First-principles data

Crystal, Space group, Case, Method, Remark, Result
the gas-phase ligand exchange WCl6 + SiH(CH3)3 → WHCl5 + SiCl(CH3)3, -, -, PBE0-D3(BJ)//ωB97X-D3(BJ), not checked against measurements, reaction enthalpy ΔHr (298 K) -30.8 kJ mol⁻¹
amorphous SiO2 with 4.1 OH per nm², -, "reaction O-[C5H13O2Si]* + HfI4 → O-HfI3* + [C5H13O2Si]I at a full inhibitor layer of trimethoxy(propyl)silane (bound by Si(nPr)(OMe)3 + H* → SiC5H13O2* + CH4O; 2.8 per nm²), less one molecule per cell,, 1.45 nm² cell", optB88-vdW//r2SCAN+rVV10, not checked against measurements; one patch of a glass that a learned potential made; the slab has a lower form, "apparent barrier (transition state vs. separated reactants) 0.65 eV; transition-state energy relative to the adsorbed state 2.06 eV; final-state energy with products adsorbed, relative to reactants at infinite separation -0.48 eV; reaction energy between isolated reactants and isolated products 0.56 eV"
InPbRh₃S₂, "R3̄m, #166", r2SCAN structure, LAK, -, "ρλ along the a axis at constant λ 35.8 ×10⁻¹⁶ Ω m²; product of bulk resistivity and electron mean free path for current along c, with constant mean free path 109 ×10⁻¹⁶ Ω m²; ρ×λ figure of merit (constant mean free path, from the isotropic average of the conductivity tensor) 46.1 ×10⁻¹⁶ Ω m²"
Cl-terminated Si(001)-(2×1) except at the reaction site, -, "reaction SiH2Cl2(g) → SiHCl2* + H* (dissociative adsorption) at the two atoms of one dimer (bare Si and bare Si), 2.36 nm² cell", rev-vdW-DF2//r2SCAN+rVV10, not checked against measurements, adsorption energy of the reactant before it reacts (negative values mean binding) -0.64 eV; E(product) − E(separated reactants) -2.10 eV